First-principles data

According to r2SCAN+rVV10//rev-vdW-DF2, the reaction Ru(CH3)Cp(CO)2* → Ru(cyclo[CCHCHCHCH])(CH3)(CO)2* + H* on Ru(0001) precovered with 1.9 (Cp) per nm² (in-plane cell area 1.59 nm²) (remark: the same calculation in rev-vdW-DF2 missed its lab check on clean surfaces' barriers; the clean surface's value is doubtful) has an ETS(covered) − ETS(clean), both relative to the gas phase of 0.06 eV.
According to r2SCAN+rVV10//rev-vdW-DF2, *CH3CH2I → *CH2CH2I + *H on Mo(110) predosed with chlorine to 8.9 atoms nm⁻² (in-plane cell area 1.12 nm²) (remark: the same calculation in rev-vdW-DF2 missed its lab check on clean surfaces' barriers; the barrier may be too high, as the path starts above the reactants' lowest state; the layer rearranges into a higher form than its reference, and a lower one may exist; the clean surface's value is doubtful; it binds differently on the clean surface) has an ETS(covered) − ETS(clean), both relative to the gas phase of 2.80 eV.